We ran r²SCAN+rVV10 on a free-standing (101) slab of polar orthorhombic (Pca21) HfO₂ with 8 cation layers (polar axis c, with 1 × (Cl⁻ added on the positive face and H⁺ added on the negative face) per 36 Å² cell) (remark: not checked against measurements) and found that its effective coordination number CN_eff for cation plane 1, starting from the surface with positive polarization charge is 5.2, its effective coordination number CN_eff for cation plane 2, starting from the surface with positive polarization charge is 6.7, its effective coordination number CN_eff for cation plane 3, starting from the surface with positive polarization charge is 6.8, its effective coordination number CN_eff for cation plane 4, starting from the surface with positive polarization charge is 6.8, its effective coordination number CN_eff for cation plane 5, starting from the surface with positive polarization charge is 6.8 and its effective coordination number CN_eff for cation plane 6, starting from the surface with positive polarization charge is 6.8.